| Compound | Symmetry | System | Theory | Result |
|---|---|---|---|---|
| tetragonal Na4AuBi5 | #123 | - | r2SCAN+rVV10 | density ρ 8.11 g/cm3; decomposition energy (negative if stable) 87 meV per atom; cohesive energy of the solid 2.34 eV per atom; DOS at the Fermi level 0.38 per eV per atom |
| trigonal Tl2ThCl6 | #164 | - | r2SCAN+rVV10 | density ρ 5.36 g/cm3; decomposition energy (negative if stable) 61 meV per atom; cohesive energy of the solid 4.07 eV per atom |
| monoclinic RuIrSb2 | #14 | - | r2SCAN | density ρ 11.91 g/cm3; decomposition energy (negative if stable) 101 meV per atom; cohesive energy of the solid 4.83 eV per atom; DOS at the Fermi level 0.19 per eV per atom |
| rhombohedral AuSb6 | #148 | - | r2SCAN | density ρ 8.09 g/cm3; decomposition energy (negative if stable) 53 meV per atom; cohesive energy of the solid 2.64 eV per atom; DOS at the Fermi level 0.48 per eV per atom |
| monoclinic RhSn | #14 | - | r2SCAN | density ρ 10.74 g/cm3; decomposition energy (negative if stable) 46 meV per atom; cohesive energy of the solid 4.79 eV per atom; DOS at the Fermi level 0.22 per eV per atom |
| hexagonal Cu2Al | #189 | - | r2SCAN | density ρ 6.83 g/cm3; decomposition energy (negative if stable) 68 meV per atom; cohesive energy of the solid 3.96 eV per atom; DOS at the Fermi level 0.22 per eV per atom |
| trigonal SrMgBiH | #164 | - | r2SCAN | density ρ 5.23 g/cm3; decomposition energy (negative if stable) 54 meV per atom; cohesive energy of the solid 2.71 eV per atom |
| Sr2ScVO6 | C2/m | - | r2SCAN | density ρ 5.00 g/cm3; decomposition energy (negative if stable) 63 meV per atom; cohesive energy of the solid 6.18 eV per atom |
| triclinic Be18NbWO22F3 | #1 | - | r2SCAN | density ρ 3.86 g/cm3; decomposition energy (negative if stable) 36 meV per atom; cohesive energy of the solid 6.22 eV per atom; DOS at the Fermi level 0.02 per eV per atom |
| rhombohedral KNi2Te3 | #166 | - | r2SCAN+rVV10 | density ρ 5.58 g/cm3; decomposition energy (negative if stable) 48 meV per atom; cohesive energy of the solid 3.47 eV per atom |
| Ru2BeO | P3m1 | no spin | r2SCAN | density ρ 9.08 g/cm3; cohesive energy of the solid 6.15 eV per atom; DOS at the Fermi level 0.391 per eV per atom |
| tetragonal Li2Hg3 | #127 | - | r2SCAN | density ρ 10.36 g/cm3; decomposition energy (negative if stable) 29 meV per atom; cohesive energy of the solid 1.20 eV per atom; DOS at the Fermi level 0.28 per eV per atom |